When the recoil ejection of F from the surface of clean Si(100)-p(2×2) (buckled dimers) + 1.7 HF/nm² (outermost F atom with 1 F-Si bond to the surface, recoil along the outward surface normal, 1.18 nm² cell, 0 K) is calculated with r²SCAN+rVV10 on r²SCAN geometries (remark: the same calculation in r2SCAN missed its lab check on differences between elements' cohesive energies), the unrelaxed binding energy of F (cost of removal as a neutral atom, all atoms fixed) is 5.83 eV.
We ran r²SCAN+rVV10 on r²SCAN geometries on the recoil ejection of N from the surface of rearranged form of bare β-Si3N4(0001) (kick 25° from the outward normal at a random open azimuth to the N atom, which has 2 N-Si bonds to the surface and is outermost, 1.50 nm² cell at 0 K) (remark: not checked against measurements) and found that its unrelaxed binding energy of N (cost of removal as a neutral atom, all atoms fixed) is 7.54 eV.
We ran RPBE on r²SCAN geometries on the recoil ejection of GeCl from the surface of Si0.5Ge0.5(100)-(2×1):Cl surface with one Cl bonded to each dimer atom (kick along the outward normal to the group GeCl as a whole, which has 2 Ge-Ge and 1 Ge-Si bonds to the surface and whose Ge lies 2.05 Å below the highest atom, 1.22 nm² cell at 0 K) (remark: not checked against measurements) and found that its rigid separation energy of neutral GeCl from the surface (no atoms relaxed) is 4.05 eV.
We ran PBEsol on r²SCAN geometries on the recoil ejection of H from the surface of amorphous SiO2 with 4.1 Si-CH3 per nm² (outermost H atom with 1 H-C bond to the surface, recoil along the outward surface normal, 1.45 nm² cell, 0 K) (remark: not checked against measurements; a learned potential made the glass) and found that its unrelaxed binding energy of H (cost of removal as a neutral atom, all atoms fixed) is 5.08 eV.